First-principles data

| Crystal | Symmetry | Functional | Static dielectric constant |
|---|---|---|---|
| hexagonal NaZnP | P6₃/mmc | r2SCAN | 13.5 |